Relaxed structures from a DFT study of interstitial Cu at the P core of the perfect 60° dislocation in InP (F-43m)

They can include metastable forms and reference structures, such as a clean host or a free molecule. Learned potentials proposed many of the starting structures, and made any amorphous part.

The defect in the dipole's cell (CuIn288P288, charge +1), relaxed in r2SCAN:
577
Lattice="19.6787 -20.5315 -0.9592 23.5939 20.5315 0.4259 0 0 16.707" pbc="T T T"
P 23.932 -3.85 -0.055
In 19.056 -2.976 -0.059
In 26.342 -2.99 -0.051
P 16.71 -3.879 0.046
P 11.428 -0.675 -0.023
P 21.712 -7.26 0.129
P 29.088 -7.185 0.141
In 24.117 -6.41 0.096
P 31.57 -3.565 0.094
P 21.526 -17.541 0.205
In 23.984 -16.667 0.194
P 24.144 -14.1 0.223
In 26.587 -13.26 0.23
P 26.646 -10.675 0.194
In 21.78 -9.821 0.202
In 29.076 -9.795 0.221
In 16.908 -6.422 0.213
In 31.514 -6.219 0.194
In 16.812 -16.682 0.266
P 16.953 -14.127 0.335
In 19.347 -13.244 0.261
P 19.381 -10.687 0.262
Cu 7.796 -0.632 0.347
In 14.623 -9.849 0.396
P 14.549 -7.316 0.408
In 34.195 -2.889 0.408
P 12.245 -10.711 0.532
In 12.041 -3.15 0.487
In 9.814 -6.634 0.641
P 42.124 -0.468 0.582
In 37.464 0.439 0.613
P 34.994 -0.414 0.695
P 7.4 -7.339 0.757
P 9.767 -4.128 0.773
P 38.006 2.957 0.766
In 5.196 -3.054 0.909
In 33.452 4.064 0.938
In 35.86 7.303 0.886
P 33.444 6.57 0.998
P 5.773 -0.604 1.102
In 1.302 0.46 1.103
P 31.094 3.183 1.065
In 31.015 10.675 1.101
P 9.406 3.13 1.207
In 28.662 7.346 1.171
P 28.618 9.87 1.202
In 11.95 3.824 1.317
P 11.835 6.399 1.269
P 26.314 6.418 1.301
In 14.255 7.286 1.331
P 21.474 9.8 1.34
P 14.23 9.879 1.261
In 16.667 10.701 1.327
In 23.87 10.667 1.303
P 23.91 13.218 1.34
P 16.727 13.277 1.327
In 26.3 14.086 1.288
In 9.826 0.682 1.412
In 26.45 3.875 1.356
P 19.118 6.387 1.385
In 21.522 7.242 1.37
In 19.172 14.102 1.365
P 26.418 16.624 1.379
P 19.389 16.662 1.432
In 21.843 17.547 1.434
P 14.9 -0.539 1.51
P 16.866 2.961 1.455
P 24.109 2.956 1.469
In 19.277 3.824 1.479
In 17.268 0.411 1.64
P 22.161 -0.466 1.727
P 29.318 -0.419 1.714
In 24.526 0.425 1.713
P 20.28 -3.852 2.049
In 22.664 -2.992 2.007
In 31.42 0.859 2.02
P 27.676 -3.802 2.073
In 15.505 -3.011 2.113
In 30.116 -2.892 2.12
P 25.373 -7.247 2.196
In 20.489 -6.404 2.211
In 27.794 -6.378 2.213
P 17.941 -17.572 2.345
In 20.362 -16.663 2.298
P 20.527 -14.104 2.343
In 22.943 -13.237 2.311
P 22.994 -10.672 2.291
P 30.279 -10.697 2.328
In 25.414 -9.82 2.275
P 18.11 -7.277 2.3
P 32.727 -7.148 2.308
In 15.808 -13.236 2.433
In 18.191 -9.825 2.354
P 15.809 -10.697 2.472
In 13.362 -6.496 2.513
In 35.2 -6.38 2.455
P 13.226 -3.965 2.544
P 35.382 -3.804 2.505
In 11.049 -9.912 2.636
In 37.898 -2.989 2.566
P 11.01 -7.4 2.71
P 38.555 -0.484 2.695
In 41.004 0.433 2.675
In 34.044 0.682 2.825
In 6.285 -6.447 2.87
In 8.751 -3.143 2.877
In 36.953 3.921 2.867
P 6.356 -3.908 2.97
P 34.561 3.162 3.004
P 37.015 6.448 2.959
In 32.262 7.371 3.103
P 2.439 -0.433 3.185
In 4.92 0.459 3.236
P 5.514 2.981 3.23
In 29.919 4.047 3.166
P 29.871 6.554 3.246
P 32.219 9.884 3.174
In 8.019 3.813 3.305
P 8.118 6.395 3.286
In 27.447 10.719 3.305
In 13.009 10.764 3.339
P 9.641 -0.742 3.449
P 13.164 2.855 3.418
P 27.648 3.009 3.45
P 15.468 6.381 3.435
In 10.576 7.225 3.356
In 25.118 7.276 3.394
P 17.865 9.816 3.421
P 25.068 9.825 3.385
In 20.284 10.668 3.432
P 27.479 13.257 3.364
In 22.768 14.109 3.441
In 13.607 0.263 3.534
In 15.584 3.794 3.523
In 22.903 3.839 3.547
P 22.739 6.393 3.461
In 17.891 7.241 3.468
P 20.354 13.232 3.451
P 22.984 16.667 3.519
In 25.401 17.586 3.497
P 20.522 2.966 3.586
P 18.54 -0.457 3.77
P 25.757 -0.472 3.836
In 20.918 0.423 3.779
In 28.074 0.499 3.764
P 23.931 -3.849 4.121
In 19.054 -2.976 4.117
In 26.341 -2.989 4.125
P 16.709 -3.88 4.223
P 21.712 -7.259 4.305
P 29.087 -7.18 4.321
In 24.117 -6.41 4.272
P 31.569 -3.563 4.271
P 21.528 -17.539 4.377
In 16.812 -16.68 4.441
In 23.99 -16.667 4.365
P 24.145 -14.098 4.396
In 26.585 -13.25 4.41
In 19.348 -13.242 4.436
P 19.381 -10.686 4.438
P 26.644 -10.666 4.373
In 21.78 -9.82 4.378
In 29.075 -9.789 4.404
In 16.91 -6.422 4.388
In 31.514 -6.216 4.373
P 16.953 -14.126 4.51
In 14.626 -9.853 4.573
P 14.553 -7.322 4.589
In 34.194 -2.888 4.585
P 11.519 -0.681 4.586
P 12.246 -10.711 4.707
In 12.081 -3.146 4.68
In 9.815 -6.611 4.812
P 42.126 -0.467 4.756
In 37.464 0.44 4.789
P 7.407 -7.339 4.939
P 9.78 -4.113 4.942
P 34.994 -0.414 4.871
P 38.006 2.958 4.941
In 5.353 -2.954 5.092
In 33.453 4.064 5.115
In 35.861 7.303 5.062
P 31.095 3.183 5.241
P 33.445 6.57 5.175
P 6.051 -0.458 5.316
In 1.304 0.463 5.27
In 28.663 7.347 5.349
In 31.017 10.676 5.279
In 8.542 0.443 5.4
P 9.232 2.927 5.396
P 11.782 6.272 5.444
P 14.21 9.835 5.438
P 28.62 9.871 5.38
In 11.822 3.635 5.481
In 26.451 3.875 5.533
P 26.314 6.419 5.479
In 14.201 7.223 5.505
In 21.529 7.253 5.547
P 21.488 9.814 5.518
In 16.647 10.678 5.503
In 23.886 10.69 5.48
P 23.947 13.247 5.517
P 16.719 13.26 5.505
In 19.165 14.095 5.543
In 26.34 14.145 5.465
P 16.875 2.961 5.638
P 24.11 2.957 5.647
P 19.125 6.394 5.565
P 19.385 16.657 5.61
P 26.537 16.696 5.561
In 21.839 17.546 5.613
P 14.961 -0.549 5.7
In 19.281 3.832 5.657
In 17.298 0.414 5.834
P 22.159 -0.465 5.904
P 29.317 -0.419 5.891
In 24.524 0.425 5.89
P 20.28 -3.852 6.226
In 22.663 -2.991 6.184
In 31.419 0.859 6.196
P 27.674 -3.801 6.251
In 15.512 -3.014 6.303
In 30.114 -2.892 6.297
P 25.371 -7.244 6.374
In 20.489 -6.404 6.388
In 27.792 -6.377 6.392
P 17.941 -17.569 6.52
In 20.362 -16.661 6.471
P 20.526 -14.103 6.519
In 22.944 -13.238 6.486
P 22.992 -10.672 6.468
P 30.277 -10.717 6.501
In 18.192 -9.824 6.532
In 25.411 -9.817 6.454
P 18.109 -7.276 6.477
P 32.724 -7.158 6.483
In 15.81 -13.237 6.61
In 35.196 -6.386 6.63
P 15.81 -10.698 6.65
In 13.37 -6.507 6.702
P 13.243 -3.989 6.737
P 35.379 -3.808 6.681
In 37.894 -2.99 6.742
In 11.048 -9.909 6.809
In 41.003 0.435 6.847
P 11.012 -7.399 6.877
P 38.553 -0.484 6.87
In 6.28 -6.448 7.044
In 34.042 0.683 6.999
In 36.954 3.921 7.043
In 8.772 -3.175 7.081
P 37.017 6.447 7.134
P 6.372 -3.911 7.167
P 34.562 3.161 7.18
In 29.92 4.046 7.342
In 32.263 7.37 7.279
P 2.437 -0.431 7.353
In 4.904 0.46 7.392
P 5.482 2.989 7.421
P 29.872 6.553 7.423
P 32.221 9.882 7.35
P 9.537 -0.736 7.467
In 7.982 3.816 7.473
P 8.105 6.394 7.466
In 10.57 7.197 7.52
In 27.445 10.722 7.48
In 13.004 10.751 7.512
P 27.477 13.26 7.542
In 13.557 0.259 7.64
P 13.147 2.843 7.585
P 27.649 3.009 7.626
P 15.457 6.374 7.608
P 22.74 6.395 7.638
In 17.881 7.238 7.641
In 25.118 7.279 7.571
P 17.862 9.813 7.596
P 25.068 9.828 7.562
In 20.283 10.667 7.606
P 20.358 13.232 7.626
In 22.774 14.112 7.613
In 15.564 3.788 7.689
In 22.903 3.841 7.724
P 22.999 16.669 7.688
In 25.419 17.586 7.66
P 20.524 2.966 7.763
In 28.075 0.498 7.941
P 18.554 -0.458 7.961
P 25.757 -0.472 8.013
In 20.926 0.425 7.964
P 23.93 -3.85 8.299
In 19.06 -2.977 8.299
In 26.34 -2.989 8.303
P 16.718 -3.883 8.41
P 31.567 -3.568 8.447
P 21.71 -7.26 8.484
P 29.086 -7.188 8.495
In 24.115 -6.41 8.451
In 31.512 -6.223 8.547
P 21.516 -17.537 8.557
In 16.814 -16.678 8.618
In 23.971 -16.66 8.551
P 24.139 -14.094 8.577
In 19.348 -13.242 8.615
In 26.58 -13.25 8.589
P 19.379 -10.685 8.618
P 26.641 -10.667 8.551
In 21.78 -9.822 8.557
In 29.076 -9.8 8.576
In 16.912 -6.422 8.569
P 11.419 -0.63 8.622
P 16.953 -14.124 8.69
In 14.629 -9.86 8.755
P 14.56 -7.332 8.775
In 12.06 -3.085 8.823
In 34.19 -2.89 8.76
P 12.247 -10.716 8.878
P 42.123 -0.466 8.927
In 9.822 -6.626 8.987
P 34.988 -0.414 9.047
In 37.458 0.441 8.962
P 7.409 -7.339 9.111
P 9.8 -4.135 9.136
P 38.007 2.958 9.119
In 35.862 7.299 9.237
In 5.339 -2.942 9.27
In 33.453 4.062 9.29
In 1.299 0.465 9.439
P 31.095 3.18 9.417
P 33.446 6.567 9.35
P 6.026 -0.455 9.483
In 8.553 0.386 9.508
In 28.664 7.348 9.524
In 31.016 10.676 9.454
P 9.213 2.896 9.551
In 11.794 3.614 9.642
P 11.776 6.257 9.617
P 14.207 9.828 9.613
P 28.619 9.872 9.555
In 26.336 14.144 9.642
In 26.452 3.876 9.709
P 19.118 6.389 9.738
P 26.315 6.42 9.654
In 14.192 7.214 9.678
In 21.523 7.25 9.722
P 21.484 9.811 9.693
In 16.644 10.674 9.678
In 23.882 10.689 9.656
P 23.943 13.246 9.693
P 16.719 13.257 9.679
In 19.165 14.093 9.716
P 26.53 16.695 9.737
P 14.921 -0.554 9.85
P 16.862 2.956 9.806
P 24.112 2.957 9.823
In 19.271 3.826 9.83
P 19.388 16.656 9.782
In 21.845 17.545 9.781
In 17.264 0.407 9.998
P 22.166 -0.466 10.085
P 29.317 -0.421 10.067
In 24.529 0.426 10.069
P 20.283 -3.853 10.408
P 27.674 -3.803 10.426
In 22.665 -2.992 10.364
In 31.42 0.856 10.371
In 15.501 -3.006 10.475
In 30.114 -2.894 10.473
P 22.992 -10.673 10.648
In 25.412 -9.822 10.634
P 25.372 -7.248 10.551
In 20.489 -6.405 10.567
In 27.792 -6.38 10.566
P 17.939 -17.571 10.698
In 20.36 -16.66 10.653
P 20.526 -14.102 10.698
In 22.944 -13.239 10.67
P 30.276 -10.723 10.676
In 18.19 -9.823 10.712
P 18.109 -7.274 10.66
P 32.723 -7.161 10.659
In 15.809 -13.237 10.792
P 15.809 -10.698 10.835
In 35.194 -6.388 10.804
In 13.361 -6.487 10.868
P 13.222 -3.965 10.885
P 35.377 -3.81 10.854
In 37.891 -2.992 10.912
In 11.052 -9.925 10.983
P 11.018 -7.418 11.05
P 38.544 -0.485 11.042
In 40.991 0.435 11.014
In 6.276 -6.456 11.214
In 8.754 -3.186 11.243
In 34.044 0.682 11.179
In 36.954 3.921 11.22
P 6.358 -3.92 11.338
P 37.015 6.449 11.313
P 34.561 3.162 11.358
P 2.412 -0.433 11.527
In 4.873 0.458 11.547
In 29.92 4.042 11.518
In 32.262 7.365 11.454
P 32.221 9.877 11.523
P 9.511 -0.746 11.617
P 5.475 2.983 11.597
In 7.979 3.804 11.623
P 8.104 6.384 11.64
P 29.871 6.55 11.598
In 10.569 7.19 11.689
In 25.117 7.276 11.746
P 25.066 9.825 11.737
In 13.002 10.748 11.685
In 27.443 10.718 11.655
P 27.473 13.255 11.718
In 13.54 0.261 11.802
P 13.142 2.843 11.752
P 27.649 3.007 11.803
P 15.454 6.371 11.783
P 22.739 6.393 11.812
In 17.879 7.236 11.816
P 17.859 9.81 11.772
In 20.28 10.665 11.782
P 20.353 13.23 11.801
In 22.769 14.108 11.788
In 25.406 17.582 11.832
P 20.523 2.965 11.934
In 15.561 3.787 11.86
In 22.902 3.839 11.898
P 22.988 16.665 11.862
P 18.545 -0.459 12.124
In 20.92 0.423 12.136
In 28.077 0.497 12.119
P 25.759 -0.474 12.192
P 23.933 -3.85 12.477
In 19.051 -2.976 12.474
In 26.343 -2.991 12.48
In 24.117 -6.411 12.628
P 16.704 -3.873 12.587
P 31.569 -3.566 12.623
P 21.52 -17.541 12.736
In 23.984 -16.671 12.738
P 26.645 -10.678 12.729
In 21.779 -9.821 12.734
In 29.075 -9.796 12.748
P 21.712 -7.26 12.661
P 29.086 -7.186 12.67
In 16.905 -6.414 12.747
In 31.513 -6.22 12.722
In 16.812 -16.684 12.797
P 24.143 -14.102 12.758
In 26.587 -13.265 12.771
In 19.347 -13.244 12.794
P 19.38 -10.687 12.795
P 11.392 -0.635 12.769
P 16.953 -14.129 12.868
In 14.622 -9.844 12.933
P 14.547 -7.311 12.95
In 34.194 -2.889 12.937
In 12.047 -3.084 12.979
P 12.245 -10.711 13.062
P 42.097 -0.469 13.097
In 37.465 0.439 13.143
In 9.819 -6.656 13.152
P 34.994 -0.414 13.225
P 7.402 -7.354 13.281
P 9.8 -4.166 13.283
P 38.005 2.957 13.296
In 5.324 -2.963 13.442
In 35.861 7.303 13.417
In 33.453 4.064 13.469
P 33.445 6.57 13.529
P 5.97 -0.463 13.648
In 8.46 0.403 13.6
In 1.262 0.468 13.604
P 31.095 3.183 13.595
In 31.014 10.662 13.626
P 9.216 2.88 13.706
In 28.661 7.34 13.699
P 28.616 9.863 13.728
In 11.802 3.617 13.809
P 11.777 6.258 13.793
P 26.312 6.415 13.83
P 14.206 9.83 13.789
In 23.881 10.685 13.832
In 26.329 14.137 13.817
In 26.45 3.872 13.885
P 19.123 6.39 13.911
In 14.195 7.218 13.854
In 21.527 7.25 13.897
P 21.484 9.81 13.868
In 16.644 10.674 13.855
P 23.937 13.241 13.868
P 16.715 13.257 13.855
In 19.16 14.091 13.891
P 26.513 16.687 13.91
P 14.918 -0.538 14.022
P 16.872 2.959 13.975
P 24.109 2.955 13.999
In 19.28 3.827 14.003
P 19.375 16.654 13.956
In 21.827 17.542 13.952
P 29.319 -0.42 14.245
In 17.274 0.408 14.166
In 24.525 0.423 14.245
P 22.159 -0.467 14.26
In 22.664 -2.992 14.539
In 31.421 0.858 14.55
P 20.281 -3.852 14.58
P 27.677 -3.803 14.603
P 25.374 -7.247 14.727
In 20.489 -6.404 14.742
In 27.794 -6.38 14.742
In 15.498 -2.993 14.657
In 30.116 -2.893 14.65
In 20.36 -16.666 14.83
In 22.943 -13.238 14.844
P 22.993 -10.673 14.823
P 30.277 -10.709 14.85
In 25.413 -9.821 14.807
P 18.108 -7.275 14.831
P 32.725 -7.153 14.835
P 17.94 -17.574 14.876
P 20.527 -14.107 14.875
In 18.191 -9.824 14.886
In 15.808 -13.236 14.965
P 15.809 -10.697 15.005
In 13.352 -6.47 15.048
In 35.198 -6.383 14.981
P 35.381 -3.806 15.033
P 13.206 -3.936 15.062
In 37.896 -2.99 15.094
In 11.05 -9.912 15.167
P 11.009 -7.4 15.238
P 38.554 -0.485 15.225
In 41.005 0.431 15.205
In 6.264 -6.483 15.383
In 8.728 -3.275 15.382
In 34.045 0.682 15.356
In 36.954 3.921 15.398
P 6.319 -3.953 15.517
P 34.561 3.163 15.535
P 37.016 6.448 15.491
In 32.262 7.371 15.633
P 9.46 -0.79 15.66
P 2.359 -0.44 15.686
In 4.814 0.437 15.721
In 29.919 4.046 15.696
P 32.22 9.883 15.703
P 5.491 2.953 15.784
In 8 3.763 15.783
P 8.116 6.358 15.823
P 29.871 6.553 15.776
In 27.438 10.702 15.829
P 13.171 2.91 15.943
In 10.571 7.209 15.856
In 25.114 7.269 15.922
P 17.865 9.819 15.948
P 25.06 9.817 15.914
In 13.006 10.758 15.859
P 27.459 13.237 15.892
In 13.676 0.375 16.014
P 27.648 3.009 15.98
In 15.605 3.818 16.033
P 15.471 6.396 15.959
P 22.735 6.388 15.99
In 17.896 7.246 15.99
In 20.284 10.667 15.957
P 20.349 13.231 15.977
In 22.763 14.105 15.962
P 22.966 16.661 16.034
In 25.377 17.576 15.998
P 20.519 2.964 16.113
In 22.9 3.836 16.075
P 18.537 -0.459 16.302
In 20.915 0.422 16.313
In 28.076 0.498 16.295
P 25.758 -0.473 16.367
